Calculated properties

| Formula | Space group | System | Method | Remark | Result |
|---|---|---|---|---|---|
| zincblende GaAs | - | B_i, charge +1, no free-carrier scattering, 1e20 defects/cm³ | HSE06 (partly with r2SCAN force constants) + T-matrix and Boltzmann transport | the same calculation in r2SCAN missed its lab check on dopants that give free carriers; the defect's scattering is probably a little low; from a small supercell, whose images affect the defect strongly | phonon thermal conductivity at 300 K including only the defect's force-constant perturbation and not its mass 23.8 W/(m K) |
| OH-terminated amorphous SiO2 (4.1 OH nm⁻²) | - | C atom (in a molecule with no bond to the surface; bonded to O and 2 C; one of 2 alike) of intact adsorbed acetylacetone (enol), coverage 0.69 per nm² | r2SCAN ΔSCF on r2SCAN+rVV10 geometries | not checked against measurements; one small patch, and a learned potential made the glass; the surface is metastable, as it has a lower form | shift in carbon 1s binding energy from that of carbon bonded to O and 2 C in gaseous acetylacetone at heavy-atom distances of 1.25, 1.43 and 1.50 Å 0.08 eV; initial-state part of the C 1s shift (relative to C bonded to O and 2 C in gaseous Hacac, 1.25, 1.43 and 1.50 Å from its heavy neighbours) 0.89 eV; final-state (screening) part of the C 1s shift (relative to C bonded to O and 2 C in gaseous Hacac, 1.25, 1.43 and 1.50 Å from its heavy neighbours) -0.81 eV |
| dissociation of adsorbed cyclo[C(CCH3)CCCHCH] into cyclo[C(CCH2)CCCHCH]* and H* on Ni/Si-terminated NiSi(111) | - | - | rev-vdW-DF2 | this method missed its lab check | Ea from the adsorbed reactant 0.90 eV |
| bare Ru(0001) surface | - | tricarbonyl(1,3-cyclohexadiene)ruthenium adsorbed on a full inhibitor layer of butanethiol (bound by BuSH → C4H9S* + ½ H2; 5.7 per nm²), 1.57 nm² cell | rev-vdW-DF2//r2SCAN+rVV10 | not checked against measurements | ΔE_ads for the molecularly adsorbed state (negative = stable) -0.39 eV |
| non-crystalline In–Ga–Zn oxide with [In]:[Ga]:[Zn] = 5:1:3 | - | O atom (bonded to 2 In and 1 Ga; 2.64 Å from the defect) at an O vacancy holding two H (charge 0; as two H on metals; the missing O was bonded to 2 In and 1 Zn; nearest metals In at 2.1 Å, In at 2.1 Å, Zn at 2.2 Å, In at 3.2 Å and Zn at 3.2 Å) | HSE06 on r2SCAN geometries | such values missed their lab check; a learned potential made the glass | ¹⁷O quadrupole coupling C_Q (eQV_zz/h) 5.53 MHz |
| the gas-phase reaction AlH(CH3)2 → Al(CH2)(CH3) + H2 | - | - | RPBE//PBE0-D3(BJ) | the same calculation in ωB97M-V missed its lab check on main-group barriers | transition-state enthalpy relative to reactants at 298 K, one step 260.3 kJ/mol |
| a-In-Ga-O (In:Ga = 1:2) containing an H_i defect | - | 180-atom sample no. 1 | HSE | a learned potential made the glass; the activation energy is too high, to judge by measurements | long-range migration barrier from the lowest-energy site, charge state +1 1.50 eV |
| the gas-phase dissociation MoCl4I → MoCl4 + I | - | - | ωB97M-V//ωB97X-D3(BJ) | not checked against measurements | ΔE_diss(0 K) 0.34 eV |
| ZrSi2 | #63 | off-center Cl_Zr | RPBE + defect scattering theory | not checked against measurements; may not be converged with the cell's size | Δρ0,avg/c in the dilute limit 86.5 μΩ cm per at.% |
| 3C-SiC | - | Pd_C, charge +2, no free-carrier scattering, 1e20 defects/cm³ | r2SCAN + T-matrix and Boltzmann transport | this method missed its lab check on dopants that give free carriers; the defect's scattering is probably a little low | average inverse phonon lifetime due to defects at 2 THz 5.4 ns⁻¹; average inverse phonon lifetime due to defects at 3 THz 160 ns⁻¹; average inverse phonon lifetime due to defects at 4 THz 18 ns⁻¹; average inverse phonon lifetime due to defects at 6 THz 32 ns⁻¹; average inverse phonon lifetime due to defects at 8 THz 96 ns⁻¹; average inverse phonon lifetime due to defects at 12 THz 120 ns⁻¹ |
| substitutionally doped TiO2 (α-PbO2 prototype, 8 formula units) with In occupying 1 of the Ti sites and Cl occupying 1 of the O sites | - | lowest arrangement found, stress-free | GGA-PBEsol | the same calculation in r2SCAN+rVV10 missed its lab check; these methods wrongly put other TiO2 phases below rutile; the α-PbO2-type cell's phonons weren't tested | energy with the rutile phase taken as zero 25.8 meV per formula unit |
| the gas-phase protolysis SiH3N(CH3)2 + N2H4 → SiH2(N(CH3)2)(NHNH2) + H2 | - | - | ωB97X-D3(BJ) | - | length of the first reactant's silicon–hydrogen bond undergoing reaction 1.49 Å; MBO(Si–H) for the reacting bond in the first reactant 0.95; first reactant's Hirshfeld charge on silicon 0.34 e; d(H–N) of the reacting bond in the second reactant 1.02 Å; MBO of the reacting H–N bond in reactant 2 0.99 |